We ran DFT-PBEsol on Y₄NbN₅ (I4) and found that its density of states within about 0.2 eV of the Fermi energy is 0.272 states/eV per atom, its shear modulus (VRH average) is 130.7 GPa, its Young's modulus E in the Hill approximation is 311.3 GPa, its elastic modulus C11 is 405.1 GPa, its elastic modulus C12 is 99.29 GPa and its elastic modulus C13 is 73.91 GPa.